First-principles data

We ran r²SCAN+rVV10 on InPd2KGe [#129] and found that its computed band gap is 0.00 eV. We ran r²SCAN on Hf3Sc3C5 [#12] and found that its formation energy is -0.79 eV per atom. We ran HSE06 on Sn4CaTe5 [#12] and found that its computed band gap is 0.85 eV. We ran r²SCANh on LiMg5Nb5O21S [#1] and found that its formation energy is -2.75 eV per atom. When Hf5In2B8 [R-3m] is calculated with r²SCAN, the density is 10.74 g/cm³, the energy above competing phases is 28 meV/atom, the cohesive energy is 6.62 eV/atom and the states at Fermi level is 0.25 per eV per atom. We ran r²SCAN on Pt5Ni6 [#1] and found that its density is 15.39 g/cm³, its energy above competing phases is 31 meV/atom, its cohesive energy is 5.21 eV/atom and its states at Fermi level is 0.73 per eV per atom. We ran r²SCAN on the Y4SrO6 (110) surface [#63] (remark: perhaps lowered by a distortion) and found that its surface energy is 0.80 J/m². When Fe2Co3 [I4/mmm] is calculated with r²SCAN, the largest atomic moment is 3.03 μB, the magnetisation is 2.34 T, the size of the spin polarisation at Fermi level is 38 % and the lead of parallel spins over the best other order is 137 meV per magnetic atom. We ran r²SCAN on the (111) surface of Pb2TiOF6 [C2/m] and found that its surface energy is 0.28 J/m². We ran HSE06 on AlSeI [#62] and found that its computed band gap is 2.56 eV. We ran r²SCAN+rVV10 on Be6CsSi9P15 [#63] and found that its elongation of the equilibrium shape is 1.05, its flatness of the equilibrium shape is 3.37, its share of the equilibrium shape on its main form of face is 64 %, its mean surface energy of the equilibrium shape is 0.71 J/m², its formation energy of a 5 nm particle is -0.286 eV per atom and its sphericity of the equilibrium shape is 0.70. We ran r²SCAN+rVV10 on the tin disulfide (0001) surface [#165] and found that its surface energy is 0.11 J/m².